Simulation summary

Task: estimate the r2SCAN result for BaCaZnIn in F-43m, #216.
Answer: frequency of the lowest Γ-point optical mode (negative values denote imaginary frequencies) 57.82 cm⁻¹

Task: estimate the PET-OMat-S (machine-learned potential) result for CaY2Ag6 in P6/mmm, #191.
Answer: frequency of the lowest Γ-point optical mode (negative values denote imaginary frequencies) 53.69 cm⁻¹

Task: estimate the PBEsol result for Hf4AuGaN2 in P-6m2, #187.
Answer: frequency of the lowest Γ-point optical mode (negative values denote imaginary frequencies) 52.01 cm⁻¹

Task: estimate the PET-MAD-S 1.6 (machine-learned potential) result for Zr3Pt2AuAl3 in P-62m, #189 (remark: doubtful: it relaxed to a cell whose proportions differ from the given one's by over 8%).
Answer: frequency of the lowest Γ-point optical mode (negative values denote imaginary frequencies) 91.39 cm⁻¹